Calculated properties

Crystal & Case & Theory & Remark & Result \\
\hline
MoO(acac)2(OH) adsorbed on Mo(321) & acac: acetylacetonate & rev-vdW-DF2 & this method missed its lab check & formation energy taking Mo(s), CH$_{4}$(g), H$_{2}$O(g) and H$_{2}$(g) as the reference states 2.58 eV \\
CH$_{3}$CCHC* on Ru(10$\bar{1}$5) & - & optB88-vdW//rev-vdW-DF2 & the same calculation in rev-vdW-DF2 missed its lab check & formation energy relative to CH$_{4}$(g) and H$_{2}$(g) 2.57 eV \\